{"compound": "Al8LaBa3", "space_group": "R3m, #160", "method": "r2SCAN", "g(EF) [per eV per atom]": 0.39}
{"compound": "GaAg2S3", "space_group": "Imm2, #44", "method": "r2SCAN", "g(EF) [per eV per atom]": 0.48}
{"compound": "La4CoPdI2", "space_group": "P2/m", "method": "r²SCAN+rVV10", "g(EF) [per eV per atom]": 0.61}
{"compound": "Cu2Pt4Rh3", "space_group": "C2/m, #12", "method": "r2SCAN", "g(EF) [per eV per atom]": 1.15}